Simulation summary

With MVS, we obtain for ZrSiN2O [Cc] a m_e* of 2.35 m_0.

Calculations on Hf2Zn2Sn [Cmmm] with PET-OMat-S (machine-learned potential) yield a formation energy from the elements of -0.23 eV atom⁻¹.

Calculations on CdBa2Te2F2 [P-4m2] (with the lattice vectors of Ba2ZnTe2F2) with PBEsol (remark: without LO-TO splitting) yield a highest-frequency Γ mode without LO–TO splitting of 266 cm-1.

With r²SCAN, we obtain for CaSe2 [Cmcm] a mass per unit volume of 4.111 g/cm^3, a lattice constant a of 5.344 angstrom, a b of 11.04 angstrom and a c lattice constant of 5.422 angstrom.

Calculations on CuAgAl2C2O2Cl8 [P1] (-1.5% uniaxial strain along [010]) with HSE06+D3(BJ) yield a calculated minimum vertical band gap of 5.480 eV.

Calculations on HfSr6O8 [Fm-3m] with PBEsol yield a formation energy from the elements of -3.00 eV atom⁻¹.

Calculations on Al2BeTe4 [I-4] with PBEsol yield a c33 of 58.18 GPa, a c44 of 30.97 GPa, a Poisson's ratio (Voigt–Reuss–Hill average) of 0.238, a polycrystalline P-wave velocity of 3.824 km s⁻¹, a transverse sound velocity v_t of the polycrystalline aggregate of 2.242 km s⁻¹ and a Debye characteristic temperature from elastic data of 243.3 K.

Calculations on CGe2Si5 [I-42m] with PBEsol (remark: doubtful: the gap is so narrow that the bands may be crossed or inverted) yield a calculated minimum vertical band gap of 0.194 eV.